Calculated properties

At the hybrid DFT (HSE06) level, substitutional Re on the C site (Re_{C}) in 4H-silicon carbide (P6₃mc) (substitutional site 2a, coordination number 4 with Si ligands, mean bond length at the site 1.89 Å) (remark: spin-orbit coupling matters here, and is left out; less sure for a partly filled d or f shell; the host's gap may be too narrow) shows a (+1/0) donor level above the valence band of 1.77 eV, a (+1/0) donor level below the conduction band of 1.37 eV, a (0/-1) acceptor level above the valence band of 2.39 eV and a (0/-1) acceptor level below the conduction band of 0.75 eV.

At the r2SCAN+rVV10 with HSE06 band edges level, P on Cd's site in wurtzite CdSe (P63mc) (remark: spin-orbit coupling matters here, and is left out) shows a (+1/0) donor level above the valence band of 1.48 eV and a (+1/0) donor level below the conduction band of 0.10 eV.

According to r2SCAN+rVV10, free-standing 2H-WS₂ monolayer with Ru at the W site (remark: such values missed their lab check) has a (0/-1) acceptor level above the valence band of 1.94 eV, a (0/-1) acceptor level below the conduction band of 0.03 eV and a vacuum-referenced (0/-1) charge transition level of -4.01 eV.

At the DFT (r2SCAN) level, substitutional Bi on the Si site (Bi_{Si}) in α-quartz silicon dioxide (most favourable atomic arrangement for each defect charge) (remark: not checked against measurements) shows a (+1/0) donor level above the valence band of 1.23 eV, a d(E_T − E_V)/dp, +1/0 level of 89 meV/GPa and a pressure coefficient of the (+1/0) transition level relative to the conduction band, as depth below the CBM of 4 meV/GPa.

At the r2SCAN+rVV10+SOC level, free-standing 2H-MoS₂ monolayer with Al at the S site (remark: such values missed their lab check) shows a (+1/0) donor level above the valence band of 0.19 eV, a (+1/0) donor level below the conduction band of 1.53 eV, a vacuum-referenced (+1/0) charge transition level of -5.93 eV, a (0/-1) acceptor level above the valence band of 1.32 eV, a (0/-1) acceptor level below the conduction band of 0.41 eV and a vacuum-referenced (0/-1) charge transition level of -4.81 eV.

According to hybrid DFT (HSE06), the complex formed by a vacancy on the O sublattice and a Ga-on-Zn antisite (V_{O}–Ga_{Zn}) in InGaZnO₄ (IGZO) (P2/m) (cations ordered, O site, first shell of 2 Ga + 2 Zn with mean distance 1.99 Å, m_tot = 1 μB at q = +2 and 0 μB at q = +1, metastable (not lowest-energy) state at q = +2) (remark: one charge is never the lowest (negative U); the pair isn't bound at some charges) has a (+2/+1) double donor level above the valence band of 1.63 eV and a (+2/+1) double donor level below the conduction band of 1.39 eV.

At the DD-RSH-CAM level, substitutional B on the Ti site (B_{Ti}) in rhombohedral BTO (remark: this method missed its lab check) shows a (+3/+2) triple donor level above the valence band of 1.43 eV and a (+3/+2) triple donor level below the conduction band of 3.87 eV.

At the hybrid DFT (HSE06) level, substitutional Si on the N site (Si_{N}) in wurtzite gallium(III) nitride (net magnetization 0 μB (q = +3), 1 μB (q = +2)) (remark: it has rearranged away from the named sites; one charge is never the lowest (negative U); the same atoms are lower as another defect) shows a (+3/+2) triple donor level above the valence band of 1.48 eV and a (+3/+2) triple donor level below the conduction band of 1.74 eV.

At the DD-r2SCAN level, substitutional Pd (Pd_{Si}) in diamond cubic silicon (Fd-3m) (most favourable atomic arrangement for each defect charge) shows a (+2/+1) double donor level above the valence band of 0.06 eV, a d(E_T − E_V)/dp, +2/+1 level of -5 meV/GPa and a pressure coefficient of the (+2/+1) transition level relative to the conduction band, as depth below the CBM of -12 meV/GPa. When Si (Fd-3m) is measured, the defect level above the valence band is 0.12 eV (single crystal, for Pd, double donor, substitutional, DLTS).

According to DFT (r2SCAN), substitutional Sb on the N site (Sb_{N}) in β-silicon nitride (P6₃/m) (3-fold Si-coordinated N site, mean distance 1.74 Å, total magnetic moment 0 μB for q = +4 and 1 μB for q = +3) (remark: it has rearranged away from the named sites; an unsure charge correction; one charge would lose its carrier to a band; this method missed its lab check) has a (+4/+3) transition level above the valence band of -0.52 eV and a (+4/+3) transition level below the conduction band of 5.51 eV.

At the rev-vdW-DF2 level, C on Se's site in free-standing monolayer 2H-WSe2 (remark: such values missed their lab check) shows a (0/-1) acceptor level above the valence band of 1.08 eV, a (0/-1) acceptor level below the conduction band of 0.52 eV, a vacuum-referenced (0/-1) charge transition level of -4.23 eV, a (-1/-2) double acceptor level above the valence band of 2.04 eV, a (-1/-2) double acceptor level below the conduction band of -0.45 eV and a vacuum-referenced (-1/-2) charge transition level of -3.27 eV.

According to hybrid DFT (HSE06), H on P's site in free-standing monolayer phosphorene (remark: such values missed their lab check) has a (0/-1) acceptor level above the valence band of 1.87 eV, a (0/-1) acceptor level below the conduction band of -0.28 eV and a vacuum-referenced (0/-1) charge transition level of -3.59 eV.

At the r2SCAN with HSE06 band edges level, substitutional Ge on the Zr site (Ge_{Zr}) in monoclinic zirconium dioxide (P2₁/c) (remark: the carriers may be the host's own; a charge may not be stable; the host's gap may be too narrow; the carriers probably lie mostly on the host's atoms) shows a (+2/0) transition level above the valence band of 0.82 eV and a (+2/0) transition level below the conduction band of 4.38 eV.

According to HISS, the complex formed by the H interstitial and the F interstitial (Hᵢ–Fᵢ) in monoclinic hafnia (overall spin moment 1 μB when the defect charge is -1, 0 μB when it is -2, metastable arrangement when it is -1) (remark: one charge is never the lowest (negative U); the pair isn't bound at some charges; this method missed its lab check) has a (-1/-2) double acceptor level above the valence band of 3.36 eV and a (-1/-2) double acceptor level below the conduction band of 3.21 eV.

According to DD-RSH-CAM, substitutional Fe on the Y site (Fe_{Y}) in Al₃YN₄ (Cm) (alloy with an ordered atomic arrangement) (remark: less sure for a partly filled d or f shell; a charge may not be stable; the carriers may be the host's own; this method missed its lab check) has a (+3/+1) transition level above the valence band of 0.06 eV and a (+3/+1) transition level below the conduction band of 4.21 eV.

At the r2SCAN+rVV10 with HSE06 band edges level, substitutional Ge on the As site (Ge_{As}) in α-arsenic selenide (occupying 4e with 3 Se neighbours at an average 2.42 Å) (remark: a charge may not be stable; this method missed its lab check) shows a (+1/0) donor level above the valence band of 0.72 eV, a (+1/0) donor level below the conduction band of 1.27 eV, a (0/-1) acceptor level above the valence band of 0.76 eV and a (0/-1) acceptor level below the conduction band of 1.24 eV.

According to DD-RSH-CAM, the Ti interstitial (Tiᵢ) in rock-salt magnesia (remark: a lower state may be missing; the guest may have taken a host atom's site; less sure for a partly filled d or f shell; the host's gap may be too wide; this method missed its lab check) has a (+4/+3) transition level above the valence band of 2.82 eV and a (+4/+3) transition level below the conduction band of 5.71 eV.

At the hybrid DFT (HSE06) level, substitutional Mn on the Hf site (Mn_{Hf}) in ordered Hf₀.₅Zr₀.₅O₂ (Pc) (net magnetization 3 μB (q = 0), 4 μB (q = -1)) shows a (0/-1) acceptor level above the valence band of 1.81 eV and a (0/-1) acceptor level below the conduction band of 3.81 eV.

According to DD-r2SCAN, substitutional F on the O site (F_{O}) in α-beryllia (most favourable atomic arrangement for each defect charge) (remark: not checked against measurements) has a (+1/-1) transition level above the valence band of 9.24 eV, a d(E_T − E_V)/dp, +1/-1 level of 22 meV/GPa and a pressure coefficient of the (+1/-1) transition level relative to the conduction band, as depth below the CBM of 29 meV/GPa.

At the r2SCAN with HSE06 band edges + a polaron self-interaction correction level, substitutional As on the Ta site (As_{Ta}) in LiNbO3-type lithium tantalate (remark: the host's gap is unsure; the carriers probably lie mostly on the host's atoms) shows a (+1/0) donor level above the valence band of 1.20 eV and a (+1/0) donor level below the conduction band of 4.24 eV.

At the DFT (r2SCAN) level, an interstitial Sn in OSG (SiCOH) (a quarter of bridging linkages CH₂) (lowest-energy site per supercell, averaged over supercells) (remark: not checked against measurements; the glass is a bond-switching model) shows a (+2/+1) double donor level above the valence band of 1.29 eV and a (+1/0) donor level above the valence band of 2.04 eV.

At the rev-vdW-DF2 level, adjacent Se vacancies in the same plane of free-standing monolayer 1T-SnSe₂ (remark: depends on the cell's size; such values missed their lab check) shows a (+1/0) donor level above the valence band of 0.36 eV, a (+1/0) donor level below the conduction band of 0.36 eV and a vacuum-referenced (+1/0) charge transition level of -5.82 eV.

According to hybrid DFT (HSE06), interstitial O in amorphous In-Ga oxide (In:Ga = 1:2) (at a site where it rests at charge 0 as a peroxide ion, with O bonded to Ga at 1.93 Å, In at 2.58 Å, and O bonded to In at 2.09 Å, In at 2.22 Å) (remark: a learned potential made the glass; not checked against measurements, and a related check on crystals missed; one site in one model) has a (0/-2) transition level above the valence band of 1.74 eV.

According to r2SCAN with HSE06 band edges, the P interstitial (Pᵢ) in B-tantala (remark: a lower state may be missing; a charge may not be stable; the host's gap is unsure) has a (+3/-1) transition level above the valence band of 3.94 eV, a (+3/-1) transition level below the conduction band of 0.80 eV, a (-1/-3) transition level above the valence band of 4.54 eV and a (-1/-3) transition level below the conduction band of 0.20 eV.

At the HSE06 + a hydrogenic model with r2SCAN's band mass level, substitutional Gd on the Sn site (Gd_{Sn}) in α-stannous oxide (P4/nmm) (remark: an unsure finite-size correction; this method missed its lab check; 4f levels left out) shows a (+1/0) donor level above the valence band of 0.33 eV and a (+1/0) donor level below the conduction band of 0.01 eV.

According to hybrid DFT (HSE06), the complex formed by a vacancy on the Ga sublattice and substitutional Ge on the Ga site (V_{Ga}–Ge_{Ga}) in beta-gallium(III) oxide (most favourable atomic arrangement for each defect charge) (remark: its two charges lie on unlike sites or axes; not checked against measurements) has a (0/-2) transition level above the valence band of 1.58 eV, a d(E_T − E_V)/dp, 0/-2 level of 20 meV/GPa and a pressure coefficient of the (0/-2) transition level relative to the conduction band, as depth below the CBM of 26 meV/GPa.

At the r2SCAN+rVV10 level, Ni-for-Se substitution in a freestanding 1T-phase PtSe₂ monolayer (remark: an unsure charge correction; such values missed their lab check) shows a (-1/-2) double acceptor level above the valence band of 2.28 eV, a (-1/-2) double acceptor level below the conduction band of -0.71 eV and a vacuum-referenced (-1/-2) charge transition level of -3.67 eV.

According to DD-r2SCAN, substitutional Fe on the In site (Fe_{In}) in bixbyite indium(III) oxide (Ia-3) (most favourable atomic arrangement for each defect charge) (remark: its two charges lie on unlike sites or axes; not checked against measurements) has a (+2/+1) double donor level above the valence band of 0.64 eV, a d(E_T − E_V)/dp, +2/+1 level of 5 meV/GPa and a pressure coefficient of the (+2/+1) transition level relative to the conduction band, as depth below the CBM of 30 meV/GPa.

At the hybrid DFT (HSE06) level, Sn on C's site in C (Fd-3m) (remark: not converged with the cell's size; the host's gap may be too narrow) shows a (+1/0) donor level above the valence band of 0.19 eV and a (+1/0) donor level below the conduction band of 5.11 eV.

At the G₀W₀@r2SCAN + r2SCAN relaxation energies level, substitutional S on the F site (S_{F}) in CaF₂ (calcium fluoride) (Fm-3m) (remark: the host's gap may be too narrow; not converged with the cell's size; not checked against measurements) shows a (+1/0) donor level above the valence band of 5.05 eV and a (0/-1) acceptor level above the valence band of 6.34 eV.

According to G₀W₀@r2SCAN + r2SCAN relaxation energies, the Au interstitial (Auᵢ) in α-aluminum oxide (R-3c) (remark: a lower state may be missing; spin-orbit coupling matters here, and is left out; less sure for a partly filled d or f shell; the carriers may be the host's own; the host's gap may be too narrow; the guest may have taken a host atom's site; not converged with the cell's size; not checked against measurements) has a (+2/+1) double donor level above the valence band of 3.57 eV and a (+1/-1) transition level above the valence band of 6.45 eV.

According to r2SCAN+rVV10+SOC, Cr on Hf's site in free-standing monolayer 1T-HfS2 (remark: such values missed their lab check) has a (+1/-1) transition level above the valence band of -0.21 eV, a (+1/-1) transition level below the conduction band of 1.77 eV and a vacuum-referenced (+1/-1) charge transition level of -6.85 eV.